the aqueous cleavage of the Si-O bond of Si(OH)3-OAs(OH)2 (a cluster model of arsenic-doped oxide) by HF with H3PO4 (3 extra explicit H2O, [preassociated etchant] = 1 M, associative mechanism) was studied in ωB97M-V/SMD//B3LYP-D4 (remark: this method missed its lab check), where its electronic energy of the product complex relative to the separated reactants equals -72.4 kJ/mol.
the aqueous cleavage of the Si-O bond of SiH2(OSiH3)-OSiH3 (a cluster model of hydrogen silsesquioxane) by H3PO4 (3 further explicit waters, etchant at 1 mol/L, associative path) was studied in ωB97M-V/SMD//B3LYP-D4 (remark: this method missed its lab check), where its electronic energy of the product complex relative to the separated reactants equals -33.3 kJ/mol.
Within ωB97M-V/SMD//B3LYP-D4, the aqueous cleavage of the Si-N bond of Si(NH2)(OH)2-NH2 (a cluster model of silicon nitride) by H2PO4⁻ (3 further explicit waters, etchant at 1 mol/L, associative path) (remark: this method missed its lab check) is found to have an electronic energy of the product complex relative to the separated reactants of -152.2 kJ/mol.
Within ωB97M-V/SMD//B3LYP-D4, the aqueous cleavage of the Ge-Si bond of Ge(OH)3-SiH3 (a cluster model of SiGe) by water (helped by NH3) (3 further explicit waters, etchant at 1 mol/L, associative path) (remark: this method missed its lab check) is found to have an electronic energy of the product complex relative to the separated reactants of -50.6 kJ/mol.
Within ωB97M-V/SMD//B3LYP-D4, the aqueous cleavage of the Si-O bond of Si(OH)F2-OH by HF2⁻ with NH4⁺ (3 extra explicit H2O, [preassociated etchant] = 1 M, associative mechanism) (remark: this method missed its lab check) is found to have an electronic energy of the product complex relative to the separated reactants of -89.3 kJ/mol.
the aqueous cleavage of the Si-Si bond of SiF3-Si(SiH3)(GeH3)2 (a cluster model of SiGe) by OH⁻ (3 further explicit waters, etchant at 1 mol/L, associative path) was studied in ωB97M-V/SMD//B3LYP-D4 (remark: this method missed its lab check), where its electronic energy of the product complex relative to the separated reactants equals -242.7 kJ/mol.